Calculations on Ba2MnGaSe5 [Cmc21] with r2SCAN+rVV10 (remark: has imaginary modes; may be too low, without LO-TO splitting) yield a highest phonon frequency ω_max of 284 cm-1.

With r²SCAN, we obtain for Ni2Ge [Pnma] a highest phonon frequency ω_max of 296 cm-1, a ⟨ωph⟩ of 182 cm-1, a ΘD from the first moment of the phonon DOS of 349 K, a largest gap in the phonon spectrum of 0 cm-1, a zero-point vibrational energy (ZPVE) of 33.8 meV atom⁻¹ and a cV(298 K) of 0.367 J/g·K.

With r2SCAN+rVV10, we obtain for Ba2BiInS5 [Cmc2_1] a highest phonon frequency ω_max of 347 cm-1, a highest longitudinal-optic mode frequency at the Brillouin zone centre of 347 cm-1, a ⟨ωph⟩ of 157 cm-1, a ΘD from the first moment of the phonon DOS of 301 K, a largest gap in the phonon spectrum of 12 cm-1 and a zero-point vibrational energy (ZPVE) of 29.2 meV atom⁻¹.

With r2SCAN+rVV10, we obtain for RbPrTe4 [P4/nbm] a highest phonon frequency ω_max of 180 cm-1, a ⟨ωph⟩ of 92 cm-1, a ΘD from the first moment of the phonon DOS of 176 K, a largest gap in the phonon spectrum of 24 cm-1, a zero-point vibrational energy (ZPVE) of 17.1 meV atom⁻¹ and a cV(298 K) of 0.199 J/g·K.

Calculations on KNO2 [Cm] with r²SCAN yield a highest phonon frequency ω_max of 1361 cm-1, a highest longitudinal-optic mode frequency at the Brillouin zone centre of 1361 cm-1, a ⟨ωph⟩ of 378 cm-1, a ΘD from the first moment of the phonon DOS of 725 K, a largest gap in the phonon spectrum of 595 cm-1 and a zero-point vibrational energy (ZPVE) of 70.2 meV atom⁻¹.

Calculations on YRhSi [Pnma] with r²SCAN yield a highest phonon frequency ω_max of 355 cm-1, a ⟨ωph⟩ of 189 cm-1, a ΘD from the first moment of the phonon DOS of 363 K, a largest gap in the phonon spectrum of 56 cm-1, a zero-point vibrational energy (ZPVE) of 35.2 meV atom⁻¹ and a cV(298 K) of 0.314 J/g·K.

With r²SCAN, we obtain for Bi2MgHfO6 [R3] a highest phonon frequency ω_max of 697 cm-1, a highest longitudinal-optic mode frequency at the Brillouin zone centre of 697 cm-1, a ⟨ωph⟩ of 300 cm-1, a ΘD from the first moment of the phonon DOS of 575 K, a largest gap in the phonon spectrum of 43 cm-1 and a zero-point vibrational energy (ZPVE) of 55.7 meV atom⁻¹.

With r2SCAN+rVV10, we obtain for LaSbTe [P4/nmm] (remark: has imaginary modes; may be too low, without LO-TO splitting) a highest phonon frequency ω_max of 149 cm-1.

With r²SCAN, we obtain for Bi4FeS7 [C2/m] a highest phonon frequency ω_max of 318 cm-1 and a highest longitudinal-optic mode frequency at the Brillouin zone centre of 317 cm-1.

Calculations on arsenic pentasulfide [C2/c] with r2SCAN+rVV10 yield a highest phonon frequency ω_max of 542 cm-1, a ⟨ωph⟩ of 208 cm-1, a ΘD from the first moment of the phonon DOS of 399 K, a largest gap in the phonon spectrum of 143 cm-1, a zero-point vibrational energy (ZPVE) of 38.7 meV atom⁻¹ and a cV(298 K) of 0.505 J/g·K.

Calculations on Tb(OH)2Cl [P2_1/m] with r2SCAN+rVV10 yield a highest phonon frequency ω_max of 3744 cm-1, a highest longitudinal-optic mode frequency at the Brillouin zone centre of 3744 cm-1, a ⟨ωph⟩ of 741 cm-1, a ΘD from the first moment of the phonon DOS of 1421 K, a largest gap in the phonon spectrum of 2862 cm-1 and a zero-point vibrational energy (ZPVE) of 137.8 meV atom⁻¹.

Calculations on MgSe [P63/m] with r2SCAN+rVV10 yield a highest phonon frequency ω_max of 359 cm-1, a highest longitudinal-optic mode frequency at the Brillouin zone centre of 355 cm-1, a ⟨ωph⟩ of 189 cm-1, a ΘD from the first moment of the phonon DOS of 363 K, a largest gap in the phonon spectrum of 20 cm-1 and a zero-point vibrational energy (ZPVE) of 35.2 meV atom⁻¹.